| compound | system | method | remark | activation barrier from the adsorbed reactant [eV] |
|---|---|---|---|---|
| Cl loss from adsorbed AlCl3 to give AlCl2* and Cl* on Al/Ir-terminated IrAl(110) with 3.9 atoms/nm² of predeposited Al | 1.02 nm² cell | rev-vdW-DF2 | this method missed its lab check on clean surfaces' barriers; it may split as it lands | 0.66 |